At the PBE level, the (110) surface of ScYN2 in P4/mmm, no. 123 (film thickness 7.1 Å) shows a mean nearest-neighbour distance of 2.276 angstrom, a film thickness measured between the outermost atomic centers of 4.779 angstrom and a min. internuclear distance of 2.187 angstrom.